Computed values

| compound | space group | system | theory | remark | result |
|---|---|---|---|---|---|
| PtCoSi2 (010) surface | Pmc21 | 11.8 Å slab | DFT (r2SCAN) | - | surface energy 2.23 J/m2 |
| Si4CGe3 | Cm | - | DFT (r2SCAN) | - | density of states within about 0.4 eV of the Fermi level 0.062 states/eV per atom |
| ordered In0.4Al0.6Sb (11-20) surface | R3m | 4.5 Å slab | DFT-PBEsol | - | ionization energy 5.03 eV |
| lithium chloride (LiCl) | - | slab model of the (110) surface, roughly 7 angstroms thick | HSE06@PBE | - | calculated band gap 6.39 eV |
| TaSiC2 | P3m1 | - | optB88-vdW | - | density of states within about 0.4 eV of the Fermi level 0.411 states/eV per atom |
| MoW2Si6 (010) surface | Fmmm | 15.7 Å slab | DFT-PBE | - | calculated band gap 0.00 eV |
| beta-zirconium monosilicide (110) surface | - | 3.5 Å slab | PET-OMAD-S (machine-learned potential) | - | surface energy 2.40 J/m2 |
| Cu3Au-type Ni3Mn (111) surface | - | 6.2 Å slab | DFT-PBE | - | work function 4.76 eV |
| ScSbSTe2 | R3m | freestanding sheet, 2L | DFT (LDA) | - | density of states at the Fermi level 0.258 states/eV per atom |
| Zr5C3Si2 | C2/m | As atom occupying a Si lattice site (As_Si), 1/6 substitution | DFT (LDA) | - | density of states within about 0.4 eV of the Fermi level 0.335 states/eV per atom |
| NiCo2Fe | P4/mmm | - | DFT-PBEsol | - | elastic constant C13 193.0 GPa; elastic constant C33 299.9 GPa; elastic constant C44 170.9 GPa; largest spin moment on one atom 2.583 μB; Poisson's ratio (Hill average) 0.300 |
| aluminum phosphide (AlP) | Imm2 | neutral P-on-Al antisite (P_Al), Al-rich chemical potentials, 32 atoms per supercell, biaxial ε∥ = +0.8% in (110) | RPBE | doubtful: it includes the strain energy of another functional's geometry | defect formation energy 4.32 eV |